the gas-phase silylation SiHCl3 + Si2H6 → SiH3SiCl3 + SiH4
functional: r2SCAN-D4//ωB97X-D3(BJ)
remark: not checked against measurements
heat of reaction ΔH at 298 K: -1.9 kJ mol⁻¹

monoclinic HfO2, carbon dopant on an oxygen site adjacent to a fluorine dopant on an oxygen site, charge +2, spin 1/2, on the O site with 3 Hf at a mean 2.08 Å and the O site with 3 Hf at a mean 2.08 Å, about C1 symmetry, nucleus: O with 4 Hf at 2.12 to 2.25 Å, 3.19 Å from the atom with the most spin
functional: r2SCAN on HSE06 geometries
remark: in a test radical the isotropic part was over 25% off the all-electron value
isotropic ¹⁷O HFCC: -7.60 MHz
¹⁷O anisotropic HFCC A_aniso (A∥ = A_iso + 2A_aniso): -2.41 MHz

free-standing Hf0.5Zr0.5O2 slab (parent phase: tetragonal P42/nmc, orientation: (112), cation layers: 8), indexed on a 3.6 × 3.6 × 5.2 Å cell, Hf and Zr in alternate planes, 1×2 cell, bare
functional: r2SCAN+rVV10
remark: not checked against measurements; the film left that phase as it relaxed, and what it became depends on the search
average net cation charge from Bader analysis in cation layer 1 from the surface, mean of both surfaces: 2.59 e
average net cation charge from Bader analysis in cation layer 2 from the surface, mean of both surfaces: 2.66 e
average net cation charge from Bader analysis in cation layer 3 from the surface, mean of both surfaces: 2.67 e
average net cation charge from Bader analysis in cation layer 4 from the surface, mean of both surfaces: 2.67 e

Pt(CH3)(CO)2 dissociation into Pt(CH3)(CO) and CO on the Si-terminated (011) surface of PtSi (lattice axes b < a < c)
functional: harmonic transition-state theory on optB88-vdW//rev-vdW-DF2
remark: the same calculation in rev-vdW-DF2 missed its lab check on barriers; a pose with a barely broken bond is lower
log10(k_rev/s⁻¹) at 300 °C, per site at unit coverages: 10.2

amorphous InGaZnO4 of low density (4.75 g/cm³), O atom (bonded to 1 In and 2 Ga; 2.74 Å from the defect) at interstitial H (charge -1; as a hydroxyl; nearest metals Zn at 2.5 Å, In at 2.6 Å, Zn at 2.6 Å, In at 3.0 Å and Zn at 3.0 Å)
functional: r2SCAN
remark: such values missed their lab check; a learned potential made the glass; it may ionize in a larger cell; metals trap two of the electrons, and in HSE06 such forms are almost never as stable as charge +1
¹⁷O NMR quadrupolar coupling parameter C_Q: 4.80 MHz
quadrupolar asymmetry parameter η_Q: 0.61

bare α-Al2O3(0001) slab, ordered monolayer of the alcohol C4H10O (R-OH → RO* + H*, R = butyl, H* on a surface anion), 5.11 molecules per nm², 1 per cell
functional: rev-vdW-DF2
number of gauche dihedrals in the tail chains: 0 per cell
mean count of surface attachment bonds: 1 per molecule
adsorbate–surface O–Al bond length: 1.72 angstrom

bare Ru(0001) slab, HfI4 adsorbed on a full inhibitor layer of acetylacetone (enol) (bound by Hacac → C5H7O2* + ½ H2; 2.5 per nm²), 1.57 nm² cell
functional: transition-state theory on rev-vdW-DF2//r2SCAN+rVV10
remark: not checked against measurements; with estimated vibrations
molecular desorption activation energy from the local Arrhenius slope at 250 °C: 0.54 eV
base-10 logarithm of the rate constant for desorption of the intact molecule in s⁻¹ at 150 °C: 11.3
base-10 logarithm of the rate constant for desorption of the intact molecule in s⁻¹ at 250 °C: 12.6

clean C54-TiSi2(001), reaction Hf(NMe2)4 → C8H23HfN4* + H* (by C-H scission; Hf(NMe2)4 = tetrakis(dimethylamido)hafnium) at a full inhibitor layer of trimethoxy(propyl)silane (bound by Si(nPr)(OMe)3 → SiC5H13O2* + CH3O*; 1.3 per nm²), 1.57 nm² cell, gas at 10 Pa
functional: transition-state theory on rev-vdW-DF2//r2SCAN+rVV10
remark: not checked against measurements; an unconfirmed saddle; assumes that the H is carried off; the slab has a lower form; with estimated vibrations
log10 of the site-normalised net rate (s⁻¹) at 150 °C, parallel reactions not considered: -10.8
log10 of the site-normalised net rate (s⁻¹) at 250 °C, parallel reactions not considered: -10.1
log10 of the site-normalised net rate (s⁻¹) at 350 °C, parallel reactions not considered: -9.6

loss of I⁻ from NbI2 on gas-phase electron attachment to leave neutral NbI
functional: ωB97M-V//ωB97X-D3(BJ)
remark: not checked against measurements
thermodynamic threshold energy at 0 K: 0.45 eV

bare rutile SnO2(110), recoil ejection of O from the surface, kick along the outward normal to the O atom, which has 2 O-Sn bonds to the surface and is outermost, 1.29 nm² cell at 0 K
functional: r2SCAN molecular dynamics
remark: not checked against measurements
estimated outward translational energy of the desorbed O atom after a recoil of 6.169 eV: 0.26 eV
estimated outward translational energy of the desorbed O atom after a recoil of 8.035 eV: 2.21 eV

In-Ga-Zn oxide (amorphous, 10:1:1 metal atomic ratio), O atom (neighbours In at 2.13 Å (which has 5 O), In at 2.16 Å (5 O), In at 2.28 Å (6 O), In at 2.42 Å (5 O); 2.72 Å from the defect) at an O vacancy (charge 0; the missing O was bonded to 4 In; nearest metals In at 1.9 Å, In at 2.1 Å, In at 2.3 Å, In at 2.3 Å and In at 3.4 Å)
functional: LAK with a full core hole on r2SCAN geometries
remark: such values missed their lab check; a learned potential made the glass
shift in the O K-edge absorption threshold with respect to the same atom without the defect: -0.37 eV
O K-edge XAS spectral centroid relative to that of the same atom in the absence of the defect: 0.10 eV

amorphous Si3N4 film surface with NH2 and NH site densities of 4.3 and 4.3 nm⁻², respectively, reaction N-H* + HfCpCl3 → N-HfCl3* + CpH (HfCpCl3 = trichloro(cyclopentadienyl)hafnium), 1.16 nm² cell, gas at 10 Pa
functional: transition-state theory on optB88-vdW//r2SCAN+rVV10
remark: r2SCAN+rVV10 missed its lab check on sticking probabilities; its edge-sharing tetrahedra may be unusually reactive; one patch of a glass that a learned potential made; the slab has a lower form; with estimated vibrations
log10 of the site-normalised net rate (s⁻¹) at 150 °C, parallel reactions not considered: -5.7
log10 of the site-normalised net rate (s⁻¹) at 250 °C, parallel reactions not considered: -4.8
log10 of the site-normalised net rate (s⁻¹) at 350 °C, parallel reactions not considered: -4.6
log10 of the site-normalised net rate (s⁻¹) at 450 °C, parallel reactions not considered: -4.5